Computed values

rhombohedral In3Al2P3Sb2 (R3m, no. 160) by HSE06 => calculated minimum vertical band gap 0.308 eV
Ag2HfCl6 (P-31m), sheet, 1 layer by HSE06+D3 => calculated minimum vertical band gap 4.273 eV
cubic RbK2P (Fm-3m, no. 225), (110) surface plane, 8.4 Å slab by MS1 => calculated minimum vertical band gap 0.435 eV
rhombohedral HfTeHI (R3m, no. 160), ultrathin sheet, 2-layer slab by SCAN => calculated minimum vertical band gap 1.114 eV